{"compound": "MgScGaSnN₄", "space_group": "Pm", "system": "biaxially strained by +1.2% in the (100) plane", "method": "PET-OMAD-S (machine-learned potential)", "strain energy [meV atom⁻¹]": 2.655, "average in-plane stress (tensile positive) [GPa]": 2.645}
{"compound": "K₂TaNbO₆", "space_group": "R3m", "system": "biaxially strained by +3% in the (0001) plane", "method": "PBE", "strain energy [meV atom⁻¹]": 17.91, "average in-plane stress (tensile positive) [GPa]": 7.097}
{"compound": "Sc₄AlN₅", "space_group": "Immm", "system": "biaxially strained by +0.8% in the (010) plane", "method": "PBEsol", "strain energy [meV atom⁻¹]": 1.826, "average in-plane stress (tensile positive) [GPa]": 3.620}
{"compound": "InS", "space_group": "Pnnm", "system": "shear strain of +3% between the [100] and [001] directions", "method": "PBEsol", "strain energy [meV atom⁻¹]": 1.327, "stress in shear [GPa]": 0.627}
{"compound": "tetragonal SrC2", "space_group": "I4/mmm", "system": "+1.5% uniaxial strain along [110]", "method": "PBEsol", "strain energy [meV atom⁻¹]": 1.149, "stress along the uniaxial loading direction (positive for tension) [GPa]": 1.280}
{"compound": "WS2", "system": "sheet, +1.5% uniaxial strain in its plane, at right angles to a shortest lattice vector", "method": "MACE-MPA-0 (machine-learned potential)", "strain energy [meV atom⁻¹]": 1.547, "σ2D (uniaxial, tensile positive) [N/m]": 1.049}
{"compound": "rutile TiO₂", "system": "+1.5% strain along [001], no Poisson relaxation", "method": "Buckingham (force field)", "strain energy [meV atom⁻¹]": 3.078, "stress along the uniaxial loading direction (positive for tension) [GPa]": 6.407}
{"compound": "Na₂TaNbO₆", "space_group": "Fm-3m", "system": "+1% uniaxial strain parallel to [110]", "method": "MACE-MPA-0 (machine-learned potential)", "strain energy [meV atom⁻¹]": 0.862, "stress along the uniaxial loading direction (positive for tension) [GPa]": 2.171}
{"compound": "SnGe2SiO8", "space_group": "Imm2", "system": "+1.5% biaxial strain in the (100) plane", "method": "MACE-MPA-0 (machine-learned potential)", "strain energy [meV atom⁻¹]": 7.109, "average in-plane stress (tensile positive) [GPa]": 7.366}
{"compound": "Hg3ZnSe2TeS", "space_group": "Pm", "system": "+1% biaxial strain in the (001) plane", "method": "PBEsol", "strain energy [meV atom⁻¹]": 1.283, "average in-plane stress (tensile positive) [GPa]": 0.776}
{"compound": "cubic Rb₂SnBr₆", "system": "(110) in-plane biaxial strain of +3%, no out-of-plane cell relaxation", "method": "r²SCAN", "strain energy [meV atom⁻¹]": 4.921, "average in-plane stress (tensile positive) [GPa]": 0.793}
{"compound": "Ca₂MgPbGe₂", "space_group": "P-4m2", "system": "biaxially strained by -1.2% in the (110) plane", "method": "MACE-MPA-0 (machine-learned potential)", "strain energy [meV atom⁻¹]": 2.064, "average in-plane stress (tensile positive) [GPa]": -1.002}